DFT results

[GGA-PBEsol] OH-terminated α-cristobalite SiO₂(101) with 4.9 single Si-OH groups per nm², band of the rock of CH2 bonded to C and Zn (mixed with the rock of CH3 bonded to C; one mode per cell) at the reacting site after the step Hf-O-H* + ZnEt2 → Hf-O-ZnEt* + C2H6 (earlier: HfCl4 binds at O-H and loses Cl as HCl, then H2O replaces the grafted group's Cl with OH, releasing HCl (three times)), 1.6 nm² cell (remark: not checked against measurements; another conformer than in r2SCAN+rVV10; the product may have lower forms): infrared band strength per cell for out-of-plane polarisation = 0.5 km/mol
[r2SCAN+rVV10] β-Si₃N₄(0001) with 6.0 NH₂/nm² and 6.0 NH/nm², band of the symmetric C-H stretch of CH3 bonded to C (one mode per cell) at the reacting site after the step N-H* + Si(nPr)(OMe)3 → N-Si(nPr)(OMe)2* + MeOH, 1.5 nm² cell (remark: not checked against measurements; the product may have lower forms): infrared band strength per cell for out-of-plane polarisation = 3.3 km/mol